First-principles data

| Crystal | System | Theory | Remark | Solute segregation energy to the energetically preferred site from a substitutional site in bulk HfO₂ (negative if bound) [eV] |
|---|---|---|---|---|
| N_O at the (110) twin boundary in monoclinic HfO₂ | charge -1, one solute atom per 1.15 nm² | PBEsol | not checked against measurements; no finite-size charge correction | -0.08 |